Calculated properties

At the r²SCAN level, an O atom (bonded to 4 Zn; 3.80 Å from the defect) at interstitial H (charge +1; as a hydroxyl; nearest metals Zn at 2.3 Å, Zn at 2.4 Å, Zn at 2.5 Å, Zn at 2.7 Å and Zn at 2.7 Å) in amorphous gallium-zinc oxide (1:5 Ga:Zn) (remark: not checked against measurements; a learned potential made the glass; includes a lasting rearrangement of the glass; without the cell's charged background, about 0.2 eV higher per unit of positive charge; with the core hole its sign may differ) shows an initial-state O 1s core-level binding energy shift relative to the O average in the defect-free film of -0.43 eV and a defect-induced initial-state shift in the O 1s binding energy of the same atom of -0.10 eV. At the r2SCAN+rVV10 level, W_3 cluster on α-cristobalite SiO2(101) functionalized with Cl at 4.9 per nm² (remark: this method missed its lab check; reactions weren't searched for, so a lower one may exist) shows a ΔE (surface-bond-breaking vs lowest-energy intact configuration) of -3.32 eV. According to HSE06 on r2SCAN geometries, the antiphase boundary on (110) in CdTe (space group F-43m) (after sliding sideways from the ideal structure) (remark: not checked against measurements) has a fault energy per unit area of 1001 mJ/m². According to ωB97M(2)//PBE0-D3(BJ), the gas-phase reaction CH3NC(CH3)NCO → CH3C(N)NCO + CH3 (remark: not checked against measurements) has a molar enthalpy of reaction at 298 K of 339.3 kJ mol⁻¹.